gas-phase reaction SiMe2Cl2 + H2O → SiMeCl2(OH) + CH4 by CCSD(T)//PBE0-D3(BJ) → reaction enthalpy at 298 K -102.4 kJ mol⁻¹
Σ5 (210)[001] symmetric tilt CSL boundary in L1₂ Al₃Sc with Al substituted by P, 1.12 nm² per solute atom by DFT-PBEsol (remark: not checked against measurements) → change in Griffith work of interfacial separation per solute atom (Rice-Wang, negative if embrittling), solute kept at the site where cleavage finds it -0.17 eV
clean (100) surface of TiN, reaction Ru(tmm)(CO)3 → Ru(tmm)(CO)2* + CO* (Ru(tmm)(CO)3 = tricarbonyl(trimethylenemethane)ruthenium) at a full inhibitor layer of butylphosphonic acid (bound by BuPO3H2 → PC4H10O3* + ½ H2; 5.6 per nm²), less one molecule per cell,, cell footprint 1.78 nm² by r2SCAN+rVV10 (remark: not checked against measurements; from a constrained structure, not a true saddle) → apparent activation energy relative to the separated reactants 3.34 eV, activation energy E_a referenced to the adsorbed state 3.88 eV, transition-state destabilization by the inhibitor (positive if raised), inhibited minus uninhibited surface at their respective best sites 4.11 eV
an interstitial N2 molecule in amorphous In2O3, at a site beside a void where it rests at charge 0 as an N2 molecule, with N bonded to no metal, and N bonded to no metal, Fermi level at the conduction band minimum, against N2 gas by DD-PBE0 (remark: a learned potential made the glass; not checked against measurements; without dispersion; one site in one model) → formation energy of the defect in the 0 charge state 1.10 eV
amorphous InGaZnO₄ cooled from the melt at 3 K/ps, O atom (bonded to 1 Ga and 3 Zn; 3.59 Å from the defect) at interstitial H (charge -1; as H on metal; nearest metals Ga at 1.6 Å, Zn at 2.0 Å, Ga at 2.7 Å, Ga at 2.8 Å and Zn at 3.0 Å) by DFT-r2SCAN (remark: not checked against measurements; a learned potential made the glass; usually not the lowest form at this charge; without the cell's charged background, about 0.2 eV higher per unit of positive charge; with the core hole its sign may differ) → initial-state O 1s binding energy relative to the average for oxygen in the defect-free film 0.38 eV, O 1s binding energy shift in the initial-state approximation, relative to the same atom without the defect 0.08 eV
SiCl₂CH₃* → SiClCH₃* + Cl* on Si-terminated TiSi(210) (b < c < a) by optB88-vdW//rev-vdW-DF2 (remark: the same calculation in rev-vdW-DF2 missed its lab check) → forward activation barrier from the adsorbed reactant 0.11 eV
aluminum (space group Fm-3m), B trapped at a vacancy, B at a site neighboring 5 Al by PBEsol on rescaled r2SCAN geometries (remark: not checked against measurements) → vacancy trapping energy of interstitial boron neglecting zero-point energy (positive when trapping is favorable) 0.09 eV, energy released when the vacancy captures an interstitial B atom (positive if exothermic, with r²SCAN zero-point correction) 0.10 eV
the reaction CH3OH* → CH3* + OH* on Al/Ir-terminated IrAl(110) by optB88-vdW//rev-vdW-DF2 (remark: the same calculation in rev-vdW-DF2 missed its lab check) → forward activation barrier from the adsorbed reactant 1.55 eV, transition-state energy referenced to the vapor-phase reactant 0.72 eV
zircon-type hafnium silicate, silicon-on-hafnium antisite (Si(Hf)), charge 0, atom: O with 1 Si at 1.59 Å and 1 Hf at 1.99 Å, 3.0 Å from the defect by r2SCAN ΔSCF (remark: such values missed their lab check) → O 1s XPS chemical shift relative to the defect-free host -0.92 eV, initial-state contribution to the O 1s core-level shift relative to the perfect crystal -0.94 eV, ΔE_B(O 1s) due to final-state effects (vs. the pristine host) 0.02 eV
baddeleyite-type hafnium oxide, silicon-nitrogen pair (Si(Hf)–Nᵢ), charge +2, C1 symmetry, local vibrational mode: the 3rd highest of 4, mainly a stretch of O-Si by DFT-r2SCAN (remark: its lab check passed, but had no case like this) → harmonic vibrational frequency 963 cm⁻¹, harmonic frequency with the defect's ²⁸Si replaced by ³⁰Si 954 cm⁻¹, harmonic wavenumber after ¹⁶O → ¹⁸O isotopic substitution of one oxygen atom 1.64 Å from the defect's silicon 929 cm⁻¹
Si dangling bond (backed by two Si and one O) with Sb in place of the Si near the interface of HfO2/SiO2 on Si(001), 0.6 Å beneath the top (001) surface of Si in contact with SiO₂, interface 1 by HISS (remark: one site in one model; not checked against measurements) → passivation reaction energy (negative if exothermic) exchanging atoms with rhombohedral Sb and Si (Fermi level at mid-gap of Si) 0.23 eV
gas-phase reaction SiMe3(NHiPr) → SiMe3 + NHiPr by ωB97M-V//PBE0-D3(BJ) (remark: not checked against measurements) → ΔH_diss(298 K) of the bond 436.0 kJ mol⁻¹, ΔG_r at 298 K and 1 bar 381 kJ mol⁻¹, ΔG_r at 500 K and 1 bar 341 kJ mol⁻¹, ΔG_r at 700 K and 1 bar 302 kJ mol⁻¹
the reaction CH3CH(CH3)NCHCNC(CH3)CH3* → CH3CH(CH3)NCHCNC(CH2)CH3* + H* on Ni(111) by harmonic transition-state theory on r2SCAN+rVV10//rev-vdW-DF2 (remark: the same calculation in rev-vdW-DF2 missed its lab check on barriers) → lg(k_fwd/s⁻¹) at 200 °C 5.0, lg(k_fwd/s⁻¹) at 300 °C 6.2, lg(k_fwd/s⁻¹) at 400 °C 7.0
ZrSb (space group P2₁3), crystal structure from r2SCAN by PBEsol + Boltzmann transport with a constant mean free path (remark: not checked against measurements) → [ρ(B) − ρ(0)]/ρ(0) (orbital, B ⊥ J, mean of three axes, Bλ = 100 T nm) 0.70 %, [ρ(B) − ρ(0)]/ρ(0) (orbital, B ⊥ J, mean of three axes, Bλ = 1000 T nm) 24 %, orbital Δρ_∥/ρ_0 averaged over three axes at Bℓ = 100 T·nm 0.14 %, orbital Δρ_∥/ρ_0 averaged over three axes at Bℓ = 1000 T·nm 3.1 %
gas-phase reaction Zn(C2H5)Cl → ZnHCl + C2H4 by rev-vdW-DF2//PBE0-D3(BJ) (remark: the same calculation in ωB97M-V missed its lab check on main-group barriers) → enthalpy of activation at 298 K for a single step 208.2 kJ mol⁻¹
isolated Mg⁰–Hf⁰ atom pair, lowest potential curve found, separated-atom asymptote set to zero by scalar-relativistic ωB97M-V (remark: not checked against measurements) → interatomic potential energy U(r) at r = 0.6 Å 682.9 eV, interatomic potential energy U(r) at r = 0.7 Å 394.7 eV, interatomic potential energy U(r) at r = 0.8 Å 244.3 eV
the reaction Ru(CH2CHCHCH2)(CO)3* + O* → Ru(CH2CHCHCH2)(CO)2* + CO2* on Ru(0001) by harmonic transition-state theory on rev-vdW-DF2 (remark: this method missed its lab check on barriers; the saddle is only one stage's, and another may be higher; DFT didn't follow the whole path) → common logarithm of the rate constant of the forward reaction in s⁻¹ per site, at 200 °C and unit coverages -10.6, common logarithm of the rate constant of the forward reaction in s⁻¹ per site, at 300 °C and unit coverages -6.3, common logarithm of the rate constant of the forward reaction in s⁻¹ per site, at 400 °C and unit coverages -3.4, 300 °C reverse rate constant per site at unit coverages, log10(k/s⁻¹) 6.8
polar Pca2₁ Hf₀.₅Zr₀.₅O₂ containing Y on 6.25% of cation sites together with compensating O-site vacancies on 1.56% of O sites, ε_xx = ε_yy = -1% referred to the polar phase's (111) plane, this phase's own lowest-energy orientation, one SQS realization, Hf₁₅Zr₁₅Y₂O₆₃ by r2SCAN+rVV10 (remark: not checked against measurements) → shortest pseudocubic lattice parameter 5.049 angstrom, b_pc (a_pc ≤ b_pc ≤ c_pc) 5.074 angstrom, longest pseudocubic lattice parameter 5.234 angstrom
bond-breaking step that turns adsorbed CH₃C(CH₂)N into adsorbed CH₂C(CH₂)N plus hydrogen adatom on Ni/Si-terminated NiSi(111) by harmonic transition-state theory on RPBE//rev-vdW-DF2 → lg(k_fwd/s⁻¹) at 200 °C 1.8, lg(k_fwd/s⁻¹) at 300 °C 3.6, lg(k_fwd/s⁻¹) at 400 °C 5.0
Hf₀.₅Zr₀.₅O₂ in the tetragonal P42/nmc phase, ε_xx = ε_yy = 0% referred to the polar phase's (011) plane, this phase's own lowest-energy orientation, one SQS realization, Hf₁₆Zr₁₆O₆₄ by r2SCAN+rVV10 (remark: not checked against measurements) → shortest pseudocubic lattice parameter 5.056 angstrom, b_pc (a_pc ≤ b_pc ≤ c_pc) 5.056 angstrom, longest pseudocubic lattice parameter 5.250 angstrom
a free-standing (111) film of 5 cation layers cut from non-polar orthorhombic (Pbcn) ZrO2, indexed on a 5.0 × 5.6 × 5.2 Å cell, with 2 × (O replaced by NH) on each face per 48 Å² cell by PBEsol on r2SCAN+rVV10 geometries (remark: not checked against measurements; the Pbcn crystal isn't quite a minimum; it may have no barrier to the lower form; sensitive to the arrangement of H; only metastable) → size of the vacuum-level shift from one face to the other 0.01 eV
substitutional W on the S site in freestanding 2H-MoS₂ monolayer by r2SCAN+rVV10 (remark: such values missed their lab check) → (0/−1) CTL above the VBM 1.71 eV, (0/−1) CTL below the CBM 0.06 eV, charge-state transition energy E(0/-1) on the absolute vacuum scale -4.46 eV
Mo_6/CoSi₂(111) (bare, Si-Co-Si-terminated), lowest-energy structure found, unreacted with the surface by RPBE (remark: the same calculation in r2SCAN+rVV10 missed its lab check; a much lower form may have been missed; a larger cell may hold a lower, longer shape; rests on an intact structure that is metastable against reacting with the surface) → reaction energy for dissociation into adsorbed fragments of 3 and 3 atoms 1.99 eV
gas-phase dissociation GeMe2I⁺ → GeMe2 + I⁺ by ωB97M-V//ωB97X-D3(BJ) (remark: not checked against measurements; a structure keeps a stray imaginary mode) → E_diss at 0 K 5.34 eV